DFT results

the gas-phase ion-pair formation e⁻ + PH2(OtBu) → PH2⁻ + OtBu⁺ (rearranged) + e⁻; PBE0-D3(BJ)//ωB97X-D3(BJ) (remark: not checked against measurements); reaction threshold energy from thermochemistry at 0 K 7.95 eV